| formula | case | functional | remark | in-plane IR intensity per cell (x + y) [km/mol] |
|---|---|---|---|---|
| α-cristobalite SiO₂(101) with a single-silanol density of 4.9 nm⁻² | band of the antisymmetric W-F stretch of F bonded to W (the lower in wavenumber of 2 such; one mode per cell) at the reacting site after the step O-SiMe3* + WF6 → O-WF5* + SiMe3F (earlier: SiMe3(NMe2) binds at O-H and loses NMe2 as HNMe2), slab model with a cell area of 1.6 nm² | GGA-PBEsol | not checked against measurements; the product may have lower forms; rough, from few k-points | 120 |